Simulation summary

r2SCAN meta-GGA run on orthorhombic CoCu₂In₃(110) (space group Cmmm, #65) finished: surface energy per unit area = 1.10 J/m²
r2SCAN meta-GGA run on Mg4Zn3O7 (space group C2/m), (010) surface finished: surface energy per unit area = 0.98 J/m²
r2SCAN meta-GGA run on monoclinic Y₈Al₃AsO₁₉(011) (space group P2₁, #4) finished: surface energy per unit area = 1.23 J/m²
r2SCAN+rVV10 run on triclinic Cs₈Pb₇HgBr₂₄(011) (space group P1̄, #2) finished: surface energy per unit area = 0.23 J/m²
r2SCAN+rVV10 run on Sc5Se6S2 (space group Immm), (011) surface finished: surface energy per unit area = 0.41 J/m²
r2SCAN meta-GGA run on Li4SrO (space group Pmmm), (103) surface finished: surface energy per unit area = 0.41 J/m²
r2SCAN meta-GGA run on triclinic Li₄Cu₂SbAsS₈(23̄0) (space group P1, #1) (remark: perhaps lowered by a distortion) finished: surface energy per unit area = 0.29 J/m²
r2SCAN meta-GGA run on cubic Th₂Pd₆B(211) (space group Fm3̄m, #225) finished: surface energy per unit area = 1.15 J/m²
r2SCAN meta-GGA run on monoclinic La₅NSe₄(111̄) (space group C2/m, #12) finished: surface energy per unit area = 0.63 J/m²
r2SCAN meta-GGA run on MgZrAs2 (space group P-3m1), (01-13) surface finished: surface energy per unit area = 0.98 J/m²
r2SCAN meta-GGA run on trigonal Ba₂SrMg₂Cu₂P₄(0001) (space group P3̄m1, #164) finished: surface energy per unit area = 0.78 J/m²
r2SCAN meta-GGA run on tetragonal CaHfO₃(100) (space group P4₂mc, #105), alternative slab cut finished: surface energy per unit area = 1.34 J/m²